First-principles data

| formula | space group | case | method | remark | surface energy [J/m2] |
|---|---|---|---|---|---|
| NaCl-type SnAs (1 1 0) | - | 6.1 Å film | MACE-MPA-0 (machine-learned potential) | - | 0.51 |
| MnNiAl2 | P4/mmm | (110) surface, 5.9 Å film | DFT-LDA | doubtful: it includes the strain energy of another functional's geometry | 2.25 |
| ordered In0.5Ga0.5N (11-20) | R-3m, no. 166 | 7.8 Å film | optB88-vdW | doubtful: it includes the strain energy of another functional's geometry | 1.57 |
| ordered YSc1.5Al0.5N3 (0 1 0) | C2/m, no. 12 | 14.6 Å film | rVV10 | doubtful: it includes the strain energy of another functional's geometry | 2.45 |
| rock-salt ScN (0 0 1) | Fm-3m, no. 225 | 11.3 Å film | DFT (PBEsol) | doubtful: it includes the strain energy of another functional's geometry | 1.38 |
| ordered In0.8Al0.2P0.2As0.8 (11-20) | R3m, no. 160 | 6.4 Å film | PBE+D3 | doubtful: it includes the strain energy of another functional's geometry | 0.72 |
| ordered W0.5Mo0.5Si2 (1 0 0) | C2/m, no. 12 | 15.6 Å film | SevenNet-0 (machine-learned potential) | - | 1.16 |
| NiSb2 | Pnnm | (001) surface, 5.8 Å film | DFT-LDA | - | 1.31 |
| Hf2Nb3 | Fmmm | (010) surface, 9.8 Å film | DFT (PBE) | - | 1.69 |
| HfSiC2 (11-20) | R3m, no. 160 | 5.0 Å film | RPBE | doubtful: it includes the strain energy of another functional's geometry | 1.53 |
| ordered In0.4Ga0.4Al0.2As (1 0 0) | Imm2, no. 44 | 8.2 Å film | DFT (PBEsol) | - | 0.63 |
| MnZnO2 | P-6m2 | (11-20) surface, 3.6 Å film | MACE-MPA-0 (machine-learned potential) | not the ground state | 0.81 |